rhombohedral ordered GaSb0.5As0.5 (space group R3m), 4 + 4 superlattice | r2SCAN | ρ_calc: 5.414 g cm⁻³ | average nearest-neighbor distance ⟨dNN⟩: 2.523 Å | unit-cell edge length a: 4.179 Å | lattice parameter c: 81.79 Å | average distance from As to its 4 nearest neighbors: 2.510 Å | average distance from Sb to its 4 nearest neighbors: 2.609 Å
triclinic BaPtTe6 (space group P-1) | HSE06 | ρ_calc: 5.277 g cm⁻³ | average nearest-neighbor distance ⟨dNN⟩: 2.777 Å | unit-cell edge length a: 6.305 Å | cell length b: 6.547 Å | lattice parameter c: 8.890 Å | mean radius of the first coordination shell around the tellurium site: 2.724 Å
CuIrS2 (space group R-3m) | HSE06 | ρ_calc: 7.177 g cm⁻³ | average nearest-neighbor distance ⟨dNN⟩: 2.212 Å | unit-cell edge length a: 3.595 Å | lattice parameter c: 19.84 Å | average distance from the Cu site to its 2 nearest neighbors: 2.159 Å
cubic NiCu2Zn (space group Fm-3m) | r2SCAN | ρ_calc: 9.010 g cm⁻³ | average nearest-neighbor distance ⟨dNN⟩: 2.468 Å | unit-cell edge length a: 5.700 Å | average distance from the Cu site to its 8 nearest neighbors: 2.468 Å
rhombohedral NaLuTe2 (space group R-3m) | r2SCAN | ρ_calc: 6.138 g cm⁻³ | average nearest-neighbor distance ⟨dNN⟩: 3.086 Å | unit-cell edge length a: 4.347 Å | lattice parameter c: 22.48 Å | average distance from the Na site to its 6 nearest neighbors: 3.230 Å
tetragonal PtCd2In (space group P4/mmm) | PBEsol | ρ_calc: 11.95 g cm⁻³ | average nearest-neighbor distance ⟨dNN⟩: 2.919 Å | unit-cell edge length a: 4.129 Å | lattice parameter c: 4.358 Å | average distance from the Cd site to its 12 nearest neighbors: 2.974 Å
trigonal Pt2Fe7 (space group P-31m) | r2SCAN | ρ_calc: 11.04 g cm⁻³ | average nearest-neighbor distance ⟨dNN⟩: 2.539 Å | unit-cell edge length a: 4.692 Å | lattice parameter c: 6.163 Å
hexagonal NbCoAg (space group P63/mmc) | r2SCAN | ρ_calc: 9.425 g cm⁻³ | average nearest-neighbor distance ⟨dNN⟩: 2.603 Å | unit-cell edge length a: 4.426 Å | lattice parameter c: 5.394 Å | average distance from the Co site to its 11 nearest neighbors: 2.763 Å
3R-NbS2 (space group R3m) | r2SCAN+D3(BJ) | ρ_calc: 4.471 g cm⁻³ | average nearest-neighbor distance ⟨dNN⟩: 2.472 Å | unit-cell edge length a: 3.333 Å | lattice parameter c: 18.19 Å | average distance from the S site to its 3 nearest neighbors: 2.472 Å; vs measured: density 4.4 g/cm³ (rhombohedral, 298 K), a = 3.33, c = 17.81 Å (rhombohedral)
orthorhombic AgAuO2 (space group Pmmm) | r2SCAN | ρ_calc: 9.233 g cm⁻³ | average nearest-neighbor distance ⟨dNN⟩: 2.098 Å | unit-cell edge length a: 3.058 Å | cell length b: 3.455 Å | lattice parameter c: 5.734 Å | average distance from the Au site to its 4 nearest neighbors: 2.027 Å
orthorhombic V3CuAg (space group Cmcm) | r2SCAN | ρ_calc: 7.853 g cm⁻³ | average nearest-neighbor distance ⟨dNN⟩: 2.571 Å | unit-cell edge length a: 4.296 Å | cell length b: 14.72 Å | lattice parameter c: 4.336 Å | average distance from Ag to its 13 nearest neighbors: 2.803 Å
rhombohedral GaAl4P4As (space group R3m) | r2SCAN | ρ_calc: 2.984 g cm⁻³ | average nearest-neighbor distance ⟨dNN⟩: 2.376 Å | unit-cell edge length a: 3.898 Å | lattice parameter c: 47.75 Å | average distance from the As site to its 4 nearest neighbors: 2.425 Å